Compound & Space group & Case & Theory & Remark & Result \\
\hline
D022 VNi3 & I4/mmm & - & DFT (LDA) & - & near-Fermi-level density of states (DOS, window half-width ≈ 0.2 eV) 0.640 states/eV per atom; mean magnitude of the group velocity on the Fermi surface 2.831 10⁵ m/s \\
hexagonal InBi & P-6m2, no. 187 & uniaxially strained by -1% along [0001] & hybrid DFT (HSE06) & doubtful: the k-mesh, or the interpolation on it, may be too coarse & near-Fermi-level density of states (DOS, window half-width ≈ 0.2 eV) 0.450 states/eV per atom \\